Computed values

Compound & Method & Separation work [J/m^2] & Shortest distance across the interface [Å] & Interfacial dipole energy [eV] \\
\hline
R-3m RbHoS2(11-20) on I4/mmm Sr2TiO4(001) & r2SCAN+rVV10 & 0.81 & 2.16 & 1.63 \\